Calculated properties

| compound | space group | case | theory | V/N [Å3/atom] |
|---|---|---|---|---|
| Ba2ZrTiO6 | P4/mmm | +2.4% biaxial strain in the (001) plane | DFT (PBEsol) | 14.1 |